Computed values

We ran RPBE//rev-vdW-DF2 on the reaction Ni(CH2CHCH2)(Cp)* → Ni(CH2CHCH)(Cp)* + H* on Ni/Si-terminated NiSi(111) precovered with 7.8 Ni per nm² (1.16 nm² cell) (remark: the barrier may be far too high, as the path may not begin at the reactant's lowest pose) and found that its transition-state energy relative to the gas-phase reactant is -0.73 eV. When the reaction Sc(N(CH3)2)3* → Sc(CH3NCH2)(N(CH3)2)2* + H* on Al/Sc-terminated Al3Sc(111) precovered with 10.3 H per nm² (2.03 nm² cell) is calculated with rev-vdW-DF2 (remark: this method missed its lab check on clean surfaces' barriers), the transition-state energy relative to the gas-phase reactant is -1.05 eV and the change in transition-state energy from the clean surface, with both energies relative to the gas is 0.96 eV. We ran RPBE//rev-vdW-DF2 on NH3* dissociation to NH2* + H* on CH2CHCH2/Mo(321) with 2.7 CH2CHCH2 species/nm² (1.11 nm² cell) (remark: any barrier to entering the layer is left out) and found that its transition-state energy relative to the gas-phase reactant is 0.51 eV. When the reaction SiH4* → SiH3* + H* on Si-terminated tetragonal MoSi2(112) precovered with 8.1 Cl per nm² (1.24 nm² cell) is calculated with RPBE//rev-vdW-DF2 (remark: the layer has a lower arrangement that the search missed; the surface itself rearranges; the layer rearranges into a higher form than its reference, and a lower one may exist; may include a further rebuilding of the surface; a lower path, on which other bonds change too, may exist), the transition-state energy relative to the gas-phase reactant is 2.14 eV and the change in transition-state energy from the clean surface, with both energies relative to the gas is 1.44 eV. We ran r2SCAN+rVV10//rev-vdW-DF2 on the HCl* → Cl* + H* elementary step on the (112) facet of tetragonal WSi2 (Si termination, 8.0 Cl/nm² precoverage) (1.24 nm² cell) (remark: the same calculation in rev-vdW-DF2 missed its lab check on clean surfaces' barriers; the layer has a lower arrangement that the search missed; the surface itself rearranges; counts from the reactant's rearranged layer; may include a further rebuilding of the surface) and found that its transition-state energy relative to the gas-phase reactant is 0.36 eV and its change in transition-state energy from the clean surface, with both energies relative to the gas is 0.43 eV. We ran optB88-vdW//rev-vdW-DF2 on the loss of one H atom from adsorbed HCHO to the Rh(111) surface, leaving HCO* and H*, at a chlorine precoverage of 6.0 atoms per nm² (1.01 nm² cell) (remark: the same calculation in rev-vdW-DF2 missed its lab check on clean surfaces' barriers; any barrier to entering the layer is left out) and found that its transition-state energy relative to the gas-phase reactant is -0.42 eV. We ran RPBE//rev-vdW-DF2 on the reaction Ru(dmpd)2* → Ru(dmpd)* + dmpd* on Ru(0001) (dmpd: 2,4-dimethylpentadienyl) (remark: the path may rise further; only an estimate, as no saddle converged) and found that its transition-state energy relative to the gas-phase reactant is 1.32 eV. When the reaction chd* → cyclo[CH2CHCHCHCHCH]* + H* on Ir(111) precovered with 5.8 CO per nm² (1.03 nm² cell, chd: 1,3-cyclohexadiene) is calculated with rev-vdW-DF2 (remark: this method missed its lab check on clean surfaces' barriers; the layer rearranges into a higher form than its reference, and a lower one may exist; any barrier to entering the layer is left out), the transition-state energy relative to the gas-phase reactant is -1.25 eV. When the reaction Ti(C6H6)2* → Ti(cyclo[CCHCHCHCHCH])(C6H6)* + H* on Si-terminated C54-TiSi2(111) precovered with 1.7 C6H6 per nm² (1.82 nm² cell) is calculated with rev-vdW-DF2 (remark: this method missed its lab check on clean surfaces' barriers; the barrier may be too low, as DFT didn't follow the whole path; any barrier to entering the layer is left out), the transition-state energy relative to the gas-phase reactant is -0.64 eV. When the reaction Al(CH3CH(CH2)CH3)3* → Al(CH3CH(CH2)CH3)2* + CH3CH(CH2)CH3* on Al-terminated RuAl(100) precovered with 1.9 Me-amd per nm² (1.61 nm² cell, Me-amd: N,N'-dimethylacetamidinate) is calculated with rev-vdW-DF2 (remark: this method missed its lab check on clean surfaces' barriers; the barrier may be far too high, as the path may not begin at the reactant's lowest pose; the saddle has no imaginary mode on a rigid slab; any barrier to entering the layer is left out), the transition-state energy relative to the gas-phase reactant is -0.74 eV. We ran RPBE//rev-vdW-DF2 on the reaction Cu(P(CH3)3)(Cp)* → Cu(cyclo[CCHCHCHCH])(P(CH3)3)* + H* on Al-terminated θ-CuAl2(001) precovered with 6.6 CH3 per nm² (1.83 nm² cell) (remark: the layer rearranges into a higher form than its reference, and a lower one may exist) and found that its transition-state energy relative to the gas-phase reactant is 2.98 eV. We ran rev-vdW-DF2 on SiH2I2* → SiHI2* + H* on Ru/Si-terminated CsCl-type RuSi(110) with 12.3 O/nm² preadsorbed (0.97 nm² cell) (remark: this method missed its lab check on clean surfaces' barriers; the layer has a lower arrangement that the search missed; the surface itself rearranges; counts from the reactant's rearranged layer; the search may have missed a lower arrangement of the layer; may include a further rebuilding of the surface) and found that its transition-state energy relative to the gas-phase reactant is 0.34 eV. When the decomposition of surface-bound SiH3Cl to surface-bound SiH3 and Cl on Si-terminated PtSi(011) (b < a < c) bearing an Si precoverage of 15.8 per nm² (1.58 nm² cell) is calculated with RPBE//rev-vdW-DF2 (remark: the search may have missed a lower arrangement of the layer), the transition-state energy relative to the gas-phase reactant is 0.70 eV. When dissociation of adsorbed AlCl3 into AlCl2* and Cl* on Al-terminated Al3Ti(110) bearing 8.6 CH3 per nm² (1.4 nm² cell) is calculated with r2SCAN+rVV10//rev-vdW-DF2 (remark: the same calculation in rev-vdW-DF2 missed its lab check on clean surfaces' barriers; the layer has a lower arrangement that the search missed; the barrier may be far too high, as the path may not begin at the reactant's lowest pose; the surface itself rearranges; counts from the reactant's rearranged layer; the top may be too high, as its layer is in a higher form than the reactant's; the layer is metastable; only an estimate, as no saddle converged), the transition-state energy relative to the gas-phase reactant is 1.10 eV. We ran optB88-vdW//rev-vdW-DF2 on the reaction SiHCl3* → SiCl3* + H* on Si-terminated TaSi2(10-12) precovered with 7.9 Cl per nm² (1.53 nm² cell) (remark: the same calculation in rev-vdW-DF2 missed its lab check on clean surfaces' barriers; the surface itself rearranges; counts from the reactant's rearranged layer; the top may be too high, as its layer is in a higher form than the reactant's; may include a further rebuilding of the surface) and found that its transition-state energy relative to the gas-phase reactant is 1.09 eV.